Simulation summary

formula & symmetry & functional & result & measured \\
\hline
CoMnO$_{2}$ & R$\bar{3}$m & r²SCAN+U & crystal density 5.89 g/cm3; E$_{compound}$ − E$_{competing}$ phases 17 meV/atom & - \\
BaCuMgInSe$_{4}$ & I$\bar{4}$ & DFT-r2SCAN & crystal density 5.07 g/cm3; E$_{compound}$ − E$_{competing}$ phases 92 meV/atom; atomisation energy per atom 3.68 eV/atom & - \\
BiFeO$_{3}$ & Pcca & r²SCAN+U & crystal density 7.25 g/cm3; E$_{compound}$ − E$_{competing}$ phases 14 meV/atom & BiFeO3 (phase not stated): density 8.38 g/cm³ (ceramic, X-ray density, nominal composition, minor impurity phases present, X-ray diffraction) \\
Y$_{2}$C$_{2}$Te & Pnma & r²SCAN+rVV10 & crystal density 5.49 g/cm3; E$_{compound}$ − E$_{competing}$ phases 17 meV/atom; atomisation energy per atom 6.28 eV/atom; DOS at the Fermi level 0.11 per eV per atom & - \\
Cr4C3 & Pm-3m & DFT-r2SCAN & crystal density 5.95 g/cm3; E$_{compound}$ − E$_{competing}$ phases 176 meV/atom; atomisation energy per atom 5.08 eV/atom; DOS at the Fermi level 0.49 per eV per atom & - \\
Hf$_{6}$NTe$_{2}$ & P2$_{1}$2$_{1}$2 & DFT-r2SCAN & crystal density 11.14 g/cm3; E$_{compound}$ − E$_{competing}$ phases 12 meV/atom; atomisation energy per atom 6.12 eV/atom; DOS at the Fermi level 0.43 per eV per atom & - \\
RbTa$_{7}$Mo$_{2}$N$_{10}$ & P$\bar{6}$m2 & r²SCAN+rVV10 & crystal density 12.64 g/cm3; E$_{compound}$ − E$_{competing}$ phases 57 meV/atom; atomisation energy per atom 7.11 eV/atom; DOS at the Fermi level 0.06 per eV per atom & - \\
OsAs$_{2}$Se & P2$_{1}$/c & DFT-PBEsol & crystal density 8.96 g/cm3; E$_{compound}$ − E$_{competing}$ phases -2 meV/atom; DOS at the Fermi level 0.00 per eV per atom & - \\
Na$_{8}$Mg$_{9}$Al$_{6}$SiP$_{16}$ & P1 & HSEsol & crystal density 2.21 g/cm3; E$_{compound}$ − E$_{competing}$ phases -22 meV/atom & - \\
Cs$_{3}$MoO$_{5}$ & Ibam & r²SCAN+U & crystal density 4.53 g/cm3; E$_{compound}$ − E$_{competing}$ phases 60 meV/atom & - \\
Ca$_{5}$Y$_{4}$Ge$_{10}$ & Cmmm & DFT-PBEsol & crystal density 4.92 g/cm3; DOS at the Fermi level 0.35 per eV per atom & - \\
ordered Hf$_{0.25}$Ti$_{0.75}$C & R$\bar{3}$m & DFT-PBEsol & crystal density 7.32 g/cm3; E$_{compound}$ − E$_{competing}$ phases 37 meV/atom; DOS at the Fermi level 0.15 per eV per atom & - \\
hexagonal VSi$_{2}$ & - & DFT-r2SCAN & crystal density 4.75 g/cm3; E$_{compound}$ − E$_{competing}$ phases -115 meV/atom; atomisation energy per atom 5.13 eV/atom; DOS at the Fermi level 0.52 per eV per atom & density 4.6 g/cm³ (300 K) \\
YCoSi$_{2}$ & P6$_{3}$/mmc & DFT-r2SCAN & crystal density 5.33 g/cm3; E$_{compound}$ − E$_{competing}$ phases -31 meV/atom; atomisation energy per atom 5.32 eV/atom; DOS at the Fermi level 0.23 per eV per atom & - \\
ordered Cs$_{2}$NiTe$_{2.5}$S$_{0.5}$ & Pm & r²SCAN+rVV10 & crystal density 5.04 g/cm3; E$_{compound}$ − E$_{competing}$ phases 50 meV/atom; atomisation energy per atom 3.19 eV/atom & - \\
Bi$_{2}$Se & P$\bar{3}$m1 & r²SCAN+rVV10 & crystal density 8.65 g/cm3; E$_{compound}$ − E$_{competing}$ phases 13 meV/atom; atomisation energy per atom 2.83 eV/atom; DOS at the Fermi level 0.07 per eV per atom & - \\
MgCrZr$_{2}$N$_{4}$ & I4/mmm & DFT-r2SCAN & crystal density 5.92 g/cm3; atomisation energy per atom 5.94 eV/atom; DOS at the Fermi level 0.207 per eV per atom & - \\
Ca8PtGe15O40 & P2 & r²SCANh & crystal density 5.37 g/cm3 & - \\
La$_{2}$PbBi & Cmcm & r²SCAN+rVV10 & crystal density 8.26 g/cm3; E$_{compound}$ − E$_{competing}$ phases 12 meV/atom; atomisation energy per atom 4.57 eV/atom; DOS at the Fermi level 0.50 per eV per atom & - \\
Gd$_{7}$TaV$_{7}$O$_{29}$(BO$_{3}$) & Cm & DFT-HSE06 & crystal density 5.60 g/cm3; E$_{compound}$ − E$_{competing}$ phases 53 meV/atom & - \\
Pd$_{4}$Pt$_{2}$AsTe$_{11}$ & P$\bar{3}$m1 & DFT-r2SCAN & crystal density 8.58 g/cm3; E$_{compound}$ − E$_{competing}$ phases 39 meV/atom; atomisation energy per atom 3.43 eV/atom; DOS at the Fermi level 0.40 per eV per atom & - \\
KSn2I4Cl & Cmcm & DFT-r2SCAN & crystal density 3.77 g/cm3; E$_{compound}$ − E$_{competing}$ phases 59 meV/atom; atomisation energy per atom 2.61 eV/atom & - \\
TeSO$_{6}$ & C2/m & r²SCAN+D4 & crystal density 4.18 g/cm3; E$_{compound}$ − E$_{competing}$ phases 46 meV/atom & - \\
CaY$_{2}$Th$_{4}$Se$_{12}$ & P$\bar{3}$1m & r²SCAN+rVV10 & crystal density 5.71 g/cm3; E$_{compound}$ − E$_{competing}$ phases 111 meV/atom; atomisation energy per atom 5.62 eV/atom & - \\
Mo$_{4}$PdAu & P2/m & DFT-r2SCAN & crystal density 12.05 g/cm3; E$_{compound}$ − E$_{competing}$ phases 64 meV/atom; atomisation energy per atom 4.98 eV/atom; DOS at the Fermi level 0.60 per eV per atom & - \\
ordered Mg$_{0.5}$Hg$_{0.25}$Zn$_{0.25}$Te & I$\bar{4}$2m & r²SCAN+rVV10 & crystal density 5.27 g/cm3; E$_{compound}$ − E$_{competing}$ phases 14 meV/atom; atomisation energy per atom 2.67 eV/atom & - \\
ZnTiN$_{2}$ & P$\bar{4}$m2 & DFT-r2SCAN & crystal density 4.92 g/cm3; E$_{compound}$ − E$_{competing}$ phases 22 meV/atom; atomisation energy per atom 4.98 eV/atom & - \\
La$_{6}$InHf$_{10}$Se$_{6}$S$_{20}$ & C2/m & DFT-r2SCAN & crystal density 6.04 g/cm3; E$_{compound}$ − E$_{competing}$ phases 9 meV/atom; atomisation energy per atom 5.77 eV/atom; DOS at the Fermi level 0.28 per eV per atom & - \\
CrP$_{2}$ & C2/m & DFT-r2SCAN & crystal density 5.03 g/cm3; E$_{compound}$ − E$_{competing}$ phases 82 meV/atom; atomisation energy per atom 3.77 eV/atom; DOS at the Fermi level 0.20 per eV per atom & - \\
ZrPt$_{5}$Al & C2/m & DFT-r2SCAN & crystal density 16.54 g/cm3; E$_{compound}$ − E$_{competing}$ phases 35 meV/atom; atomisation energy per atom 6.38 eV/atom; DOS at the Fermi level 0.26 per eV per atom & - \\
Li$_{2}$Mg$_{2}$Nb$_{5}$Ir$_{5}$Zn$_{4}$Ga$_{2}$ & Imm2 & DFT-r2SCAN & crystal density 10.57 g/cm3; E$_{compound}$ − E$_{competing}$ phases 49 meV/atom; atomisation energy per atom 4.78 eV/atom & - \\
alpha-ZnP2 & P43212 & DFT-r2SCAN & crystal density 3.59 g/cm3; E$_{compound}$ − E$_{competing}$ phases -122 meV/atom; atomisation energy per atom 3.08 eV/atom & density 3.51 g/cm³ (tetragonal) \\